wurtzite AlN [P63mc], Ti_i, RTA at 300 K, q = +2, S = 2/2, n_def = 1×10²⁰ cm⁻³, without phonon–carrier scattering by PBEsol (partly with r2SCAN force constants) + T-matrix and Boltzmann transport (remark: the same calculation in r2SCAN missed its lab check on dopants that give free carriers; the defect's scattering is probably a little low; leaves out scattering by the defect's spin or reorientation) → phonon frequency (below which 50% of the heat is carried) 3.1 THz, phonon mean free path (below which 50% of the heat is carried) 450 nm
cubic C [Fd-3m], W_C, charge state +2, off-center W, free-carrier scattering neglected, defect concentration 1×10²⁰ cm⁻³, 300 K, RTA by PBEsol (partly with r2SCAN force constants) + T-matrix and Boltzmann transport (remark: the same calculation in r2SCAN missed its lab check on dopants that give free carriers; from a small supercell, whose images affect the defect strongly) → phonon frequency (below which 50% of the heat is carried) 12 THz, phonon mean free path (below which 50% of the heat is carried) 93 nm
rhombohedral zinc indium gallium oxide ZnInGaO4 [R3m], Rh_In, chemically ordered cell with 1 × 10²⁰ neutral defects per cm³, at 300 K within the relaxation time approximation by r2SCAN + T-matrix and Boltzmann transport (remark: this method missed its lab check; the real, disordered material conducts heat much less well) → phonon frequency (below which 50% of the heat is carried) 1.7 THz, phonon mean free path (below which 50% of the heat is carried) 170 nm
wurtzite InN [P63mc], vacancy on N's site, charge +1, no free-carrier scattering, 1e20 defects/cm³, 300 K, relaxation-time approximation by HSE06 (partly with r2SCAN force constants) + T-matrix and Boltzmann transport (remark: the same calculation in r2SCAN missed its lab check on dopants that give free carriers; the defect's scattering is probably a little low; a lower structure may have been missed; this charge state may not be the stable one) → phonon frequency (below which 50% of the heat is carried) 1.4 THz, phonon mean free path (below which 50% of the heat is carried) 230 nm
diamond-cubic Ge, Nb_Ge, neutral off-centre Nb (vacancy-plus-neighbouring-interstitial geometry, 1 unpaired electron), 1e20 cm⁻³, 300 K, single-mode RTA by HSE06 (partly with r2SCAN force constants) + T-matrix and Boltzmann transport (remark: the same calculation in r2SCAN missed its lab check; leaves out scattering by the defect's spin or reorientation; rough, as its electronic state depends on the k-points) → phonon frequency (below which 50% of the heat is carried) 0.83 THz, phonon mean free path (below which 50% of the heat is carried) 1600 nm
bixbyite In2O3, As_O, 1E20 defects/cm3 of charge +3, As shifted off its lattice site (interstitial-like, adjacent vacancy), no phonon scattering by carriers, single-mode RTA, 300 K by r2SCAN + T-matrix and Boltzmann transport (remark: this method missed its lab check on dopants that give free carriers; the defect's scattering is probably a little low) → phonon frequency (below which 50% of the heat is carried) 1.2 THz, phonon mean free path (below which 50% of the heat is carried) 130 nm
zinc-blende GeSi, Fe_Si, ordered structure, charge state -2, 4 unpaired electrons, phonon-carrier scattering neglected, defect concentration 1×10²⁰ cm⁻³, T = 300 K, RTA by PBEsol (partly with r2SCAN force constants) + T-matrix and Boltzmann transport (remark: the same calculation in r2SCAN missed its lab check on dopants that give free carriers; leaves out scattering by the defect's spin or reorientation; the real, disordered material conducts heat much less well; sensitive to a small gap between the defect's levels) → phonon frequency (below which 50% of the heat is carried) 1.2 THz, phonon mean free path (below which 50% of the heat is carried) 890 nm
wurtzite GaN [P63mc], Ce_Ga, q = +1, defect density 1×10²⁰ cm⁻³, RTA at 300 K, without phonon-carrier scattering by HSE06 (partly with r2SCAN force constants) + T-matrix and Boltzmann transport (remark: the same calculation in r2SCAN missed its lab check on dopants that give free carriers; the defect's scattering is probably a little low) → phonon frequency (below which 50% of the heat is carried) 3.6 THz, phonon mean free path (below which 50% of the heat is carried) 150 nm
beta-N4Si3 [P63/m], P_Si, 1E20 defects/cm3 of charge -3, P shifted off its lattice site (interstitial-like, adjacent vacancy), no phonon scattering by carriers, single-mode RTA, 300 K by r2SCAN + T-matrix and Boltzmann transport (remark: this method missed its lab check on dopants that give free carriers; the defect's scattering is probably a little low; may not be converged in the phonon mesh; this method makes the pure crystal's conductivity far too high) → phonon frequency (below which 50% of the heat is carried) 2.7 THz, phonon mean free path (below which 50% of the heat is carried) 510 nm
monoclinic HfO2, N_O, threefold O site, charge +4, 1 unpaired electron, N relaxed off the site, like an interstitial beside a vacancy, no free-carrier scattering, 1e20 defects/cm³, 300 K, relaxation-time approximation by r2SCAN + T-matrix and Boltzmann transport (remark: this method missed its lab check on dopants that give free carriers; the defect's scattering is probably a little low; leaves out scattering by the defect's spin or reorientation; the host's anharmonic force constants fit less well than usual) → phonon frequency (below which 50% of the heat is carried) 2.0 THz, phonon mean free path (below which 50% of the heat is carried) 37 nm
zinc-blende InAs [F-43m], interstitial Al, charge +3, no free-carrier scattering, 1e20 defects/cm³, 300 K, relaxation-time approximation by HSE06 (partly with r2SCAN force constants) + T-matrix and Boltzmann transport (remark: the same calculation in r2SCAN missed its lab check on dopants that give free carriers; the defect's scattering is probably a little low) → phonon frequency (below which 50% of the heat is carried) 0.85 THz, phonon mean free path (below which 50% of the heat is carried) 580 nm
zinc-blende SeZn [F-43m], N_Se, q = -1, defect density 1×10²⁰ cm⁻³, RTA at 300 K, without phonon-carrier scattering by r2SCAN + T-matrix and Boltzmann transport (remark: this method missed its lab check on dopants that give free carriers; the defect's scattering is probably a little low) → phonon frequency (below which 50% of the heat is carried) 1.3 THz, phonon mean free path (below which 50% of the heat is carried) 140 nm
monoclinic Ga2O3, Fe_i, RTA at 300 K, q = +3, S = 5/2, n_def = 1×10²⁰ cm⁻³, without phonon–carrier scattering by PBEsol (partly with r2SCAN force constants) + T-matrix and Boltzmann transport (remark: the same calculation in r2SCAN missed its lab check on dopants that give free carriers; the defect's scattering is probably a little low; leaves out scattering by the defect's spin or reorientation; rough, as a distortion around the defect is nearly unstable) → phonon frequency (below which 50% of the heat is carried) 1.7 THz, phonon mean free path (below which 50% of the heat is carried) 68 nm
rutile O2Sn [P42/mnm], Ni_i, RTA at 300 K, q = +2, S = 2/2, n_def = 1×10²⁰ cm⁻³, without phonon–carrier scattering by r2SCAN + T-matrix and Boltzmann transport (remark: this method missed its lab check on dopants that give free carriers; the defect's scattering is probably a little low; leaves out scattering by the defect's spin or reorientation) → phonon frequency (below which 50% of the heat is carried) 2.4 THz, phonon mean free path (below which 50% of the heat is carried) 91 nm
periclase (MgO), Ti_Mg, q = +1, S = 1/2, n_def = 1 × 10²⁰ cm⁻³, T = 300 K, RTA solution, no scattering by free electrons or holes by PBEsol (partly with r2SCAN force constants) + T-matrix and Boltzmann transport (remark: the same calculation in r2SCAN missed its lab check on dopants that give free carriers; the defect's scattering is probably a little low; leaves out scattering by the defect's spin or reorientation; sensitive to a small gap between the defect's levels) → phonon frequency (below which 50% of the heat is carried) 6.1 THz, phonon mean free path (below which 50% of the heat is carried) 34 nm